Crystal & Space group & System & Theory & Remark & Result \\
\hline
orthorhombic potassium niobate & - & (100) biaxial strain, ε = +2% & PBEsol & - & energy relative to the unstrained cell 5.620 meV/atom; mean in-plane stress, positive in tension 3.412 GPa \\
SrBaTi$_2$O$_6$ & P4/mmm & (001) biaxial strain, ε = +2% & rigid-ion Morse (force field) & - & energy relative to the unstrained cell 6.795 meV/atom; mean in-plane stress, positive in tension 4.234 GPa \\
Sn$_5$SbAs$_6$ & Cm & (100) biaxial strain, ε = -0.5% & vdW-DF-cx & doubtful: it includes the strain energy of another functional's geometry & energy relative to the unstrained cell -1.554 meV/atom \\
BiSc$_2$InN$_4$ & P4/mmm & (001) biaxial strain, ε = +1% & PET-OMat-S (machine-learned potential) & - & energy relative to the unstrained cell 2.516 meV/atom; mean in-plane stress, positive in tension 2.951 GPa \\
Al$_2$PAs & R3m & -1.5% uniaxial deformation along [1-100] & r²SCAN+D3(BJ) & - & energy relative to the unstrained cell 1.950 meV/atom; uniaxial stress, positive in tension -1.933 GPa \\
Fe$_2$CoNi & P4/mmm & (001) biaxial strain, ε = -1.5% & MEAM (force field) & - & energy relative to the unstrained cell 1.509 meV/atom; mean in-plane stress, positive in tension -1.278 GPa \\
Ta2VTiSi4 & Pmm2 & +2.25% shear strain between [010] and [001] & PET-OMat-S (machine-learned potential) & - & energy relative to the unstrained cell 2.383 meV/atom; shear stress 2.346 GPa \\
Si$_2$GeO$_6$ & C222 & (001) biaxial strain, ε = -0.8% & PBEsol & - & energy relative to the unstrained cell 0.747 meV/atom; mean in-plane stress, positive in tension -0.926 GPa \\